BaMg4Ge2Si [P4/mmm], neutral Ge interstitial, 32-atom cell, from the pure elements by PET-OMAD-S (machine-learned potential) => formation energy 1.01 eV
Y2ScGaN [P4/mmm], neutral Ga-on-N antisite, 30-atom cell, from the pure elements by DFT-PBEsol => formation energy 7.21 eV
ordered Cd₀.₅Zn₀.₅Te [P1, #1], neutral cadmium vacancy defect (site 4 of 4), pure-element reservoirs, 32-atom supercell by DFT-r2SCAN => formation energy 2.79 eV
SnZnAg₂S₂Te₂ [Fmm2, #42], neutral neon interstitial defect, pure-element reservoirs, 32-atom supercell by N12 (remark: doubtful: it includes the strain energy of another functional's geometry) => formation energy 0.96 eV
ordered CsBr₀.₆I₀.₄ [C2/m, #12], neutral iodine self-interstitial, pure-element reservoirs, 30-atom supercell by DFT-HSE06 (remark: doubtful: it includes the strain energy of another functional's geometry) => formation energy 0.67 eV
Dion–Jacobson layered perovskite Nb₃Ba₂CsO₁₀, neutral oxygen vacancy defect (site 4 of 4), pure-element reservoirs, 32-atom supercell by DFT-r2SCAN => formation energy 6.12 eV
HgBr₂ [P-3m1, #164], neutral copper interstitial defect, 27-atom host supercell, Br-rich regime by HSE06+D3(BJ) (remark: doubtful: it includes the strain energy of another functional's geometry) => formation energy 1.03 eV
Ag₃Pd₂Mg₃ [P-62m, #189], neutral hydrogen interstitial defect, pure-element reservoirs, 24-atom supercell by DFT-PBEsol => formation energy 0.05 eV
Sc5TeSe5 [P-1], neutral Se vacancy (site 2 of 3), 33-atom cell, from the pure elements by SevenNet-0 (machine-learned potential) => formation energy 3.99 eV
Sn₃LaBa₄O₁₂ [Im-3m, #229], neutral barium vacancy defect, pure-element reservoirs, 40-atom supercell by DFT-HSE06 (remark: doubtful: it includes the strain energy of another functional's geometry) => formation energy 10.47 eV
ordered Mo₀.₅W₀.₅O₃ [P4mm, #99], neutral tungsten vacancy defect, pure-element reservoirs, 32-atom supercell by DFT-r2SCAN (remark: doubtful: the cell's symmetry or starting geometry may have kept it from a lower structure) => formation energy 17.65 eV
Pd3Cu5 [Cmmm], neutral Pd vacancy (next to 10 Cu and 2 Pd), 32-atom cell, Cu-rich by DFT-r2SCAN => formation energy 1.29 eV